Pd2B [Pnnm], at 4 GPa / GGA-PBEsol / DOS near E$_{F}$ (about ±0.4 eV): 0.258 states/eV per atom
Hf$_{4}$CoP [P4/mcc], -1.5% uniaxial strain along [001] / r²SCAN / DOS near E$_{F}$ (about ±0.4 eV): 0.857 states/eV per atom / σ (uniaxial, tension positive): -2.974 GPa
CdMnGe [P4/nmm], on the lattice of CdMnSi / GGA-PBEsol / DOS near E$_{F}$ (about ±0.4 eV): 0.455 states/eV per atom
RuCo2Ni2Si10 [R3m], at 3 GPa / MS-B86bl / DOS near E$_{F}$ (about ±0.4 eV): 0.260 states/eV per atom
Ga$_{6}$AlSb$_{6}$As [R3m], at 2 GPa / r²SCAN / DOS near E$_{F}$ (about ±0.4 eV): 0.043 states/eV per atom
SnGe$_{5}$ [P2$_{1}$/m], +1.5% biaxial strain in the (001) plane / r2SCAN+SOC / DOS near E$_{F}$ (about ±0.4 eV): 0.048 states/eV per atom
MoWCoNi2Si4 [P1] / r2SCAN+rVV10 / DOS near E$_{F}$ (about ±0.4 eV): 0.461 states/eV per atom
Li2MgNi3H9 [P-3m1], +1.5% biaxial strain in the (0001) plane / GGA-PBEsol / DOS near E$_{F}$ (about ±0.4 eV): 0.137 states/eV per atom / elastic strain energy: 1.550 meV/atom / mean in-plane normal stress in the tension-positive convention: 2.626 GPa
Sn$_{3}$VS$_{2}$Se$_{6}$ [P3m1] / LDA / DOS near E$_{F}$ (about ±0.4 eV): 0.356 states/eV per atom / spin polarization ratio near the Fermi energy: 58.68 % / highest spin moment of any atom: 1.271 μ_B
FeIr$_{3}$ [Pm$\bar{3}$m], +2.25% uniaxial strain along [110], other dimensions held / GGA-PBEsol / DOS near E$_{F}$ (about ±0.4 eV): 1.121 states/eV per atom / highest spin moment of any atom: 2.396 μ_B / elastic strain energy: 11.65 meV/atom / σ (uniaxial, tension positive): 11.99 GPa
4Hc-tantalum(IV) selenide [P6$_{3}$mc], +6.75% shear strain between [11-20] and [0001] / r2SCAN+D3(BJ) / DOS near E$_{F}$ (about ±0.4 eV): 0.638 states/eV per atom / elastic strain energy: 3.067 meV/atom / shear stress σ$_{s}$: -0.022 GPa
zirconium dodecaboride [Fm$\bar{3}$m] / r2SCAN+rVV10 / DOS near E$_{F}$ (about ±0.4 eV): 0.096 states/eV per atom
LiFe2B2 [I4/mmm] / HSE06 / DOS near E$_{F}$ (about ±0.4 eV): 0.290 states/eV per atom / highest spin moment of any atom: 2.425 μ_B
PuAl2 [Cmmm] / HISS / DOS near E$_{F}$ (about ±0.4 eV): 0.288 states/eV per atom / highest spin moment of any atom: 4.755 μ_B
Ba$_{3}$Sr$_{3}$Pb$_{2}$SbGe$_{3}$ [C2], +2% biaxial strain in the (010) plane, other dimensions held / HSE12s / DOS near E$_{F}$ (about ±0.4 eV): 0.467 states/eV per atom
Zr$_{5}$O$_{8}$ [R$\bar{3}$m] / WC / DOS near E$_{F}$ (about ±0.4 eV): 0.234 states/eV per atom